{"compound": "Sn₂PbSi", "space_group": "No. 156", "system": "at 1.5 gigapascals", "method": "BEEF-vdW", "density of states within about 0.2 eV of the Fermi level [states/eV per atom]": 0.228}
{"compound": "BaIr₂Ru", "space_group": "No. 160", "system": "same cell size and shape as BaIr₂Ni", "method": "vdW-DF-C09", "theoretical band gap [eV]": 0.0}
{"compound": "wurtzite ZnS", "space_group": "No. 186", "method": "DFT (PBEsol)", "mean electronic relative permittivity": 6.029, "long-wavelength refractive index (mean over directions)": 2.455, "birefringence (extraordinary less ordinary index)": 0.026, "measured": "ZnS (cubic, F-43m): electronic permittivity = 5.13; ZnS (phase not stated): refractive index = 2.356 (Ag-activated); ZnS (wurtzite, P63mc): size of the birefringence = 0.004 (single crystal, at 1400 nm)"}
{"compound": "Sr3CdS4", "space_group": "Pm-3m", "method": "SevenNet-l3i5+D3(BJ) (machine-learned potential)", "lowest optical phonon at the zone centre (negative if imaginary) [cm⁻¹]": -72.08}
{"compound": "CaAuMnSi₂", "space_group": "No. 119", "method": "DFT (PBEsol)", "formation energy [eV per atom]": -0.5}
{"compound": "Mg₃HfTi₂N₆", "space_group": "No. 12", "method": "DFT-LDA", "remark": "doubtful", "mean electronic relative permittivity": 10.75, "long-wavelength refractive index (mean over directions)": 3.279}
{"compound": "KLuO2", "space_group": "P63/mmc", "method": "MS2", "electron effective mass [electron masses]": 0.39}
{"compound": "IrCuGa₄", "space_group": "No. 123", "method": "r2SCAN+rVV10", "density of states within about 0.2 eV of the Fermi level [states/eV per atom]": 0.438}
{"compound": "BaZn", "space_group": "No. 123", "method": "DFT (PBEsol)", "electron-phonon coupling constant λ": 0.531, "electrons' mean free path at 300 K [nm]": 5.631}
{"compound": "Zr₃TiV₂C₆", "space_group": "No. 156", "method": "vdW-DF-C09", "remark": "doubtful: it includes the strain energy of another functional's geometry", "formation energy [eV per atom]": -0.8}
{"compound": "Ga₂Al₂Te₃O₃", "space_group": "No. 8", "method": "rVV10", "mean distance from the O site to its first shell of neighbours [Å]": 1.945}
{"compound": "BiIn₂SbTe₆", "space_group": "No. 8", "method": "r2SCAN+D3(BJ)", "lowest optical phonon at the zone centre (negative if imaginary) [cm⁻¹]": 36.03}
{"compound": "Ga3Al2N5", "space_group": "I-4m2", "system": "at 2 GPa", "method": "r2SCAN meta-GGA", "volume [Å³ per atom]": 11}
{"compound": "GaAl₃As₄", "space_group": "No. 156", "system": "same cell size and shape as InAl₃As₄", "method": "HSE06 hybrid DFT", "theoretical smallest direct gap [eV]": 1.607, "measured": "unstrained Ga0.25Al0.75As (alloy, F-43m): smallest direct gap = 2.42 eV (300 K, Schottky barrier photoresponse)"}
{"compound": "MgAuCu₂", "space_group": "No. 119", "method": "DFT-LDA", "density of states within about 0.2 eV of the Fermi level [states/eV per atom]": 0.302, "mean Fermi velocity [10⁵ m/s]": 10.79}
{"compound": "Ga3Al2As3P2", "space_group": "Cm", "system": "+0.75% shear strain between [001] and [010]", "method": "GW (G0W0@PBEsol)", "theoretical smallest direct gap [eV]": 1.966}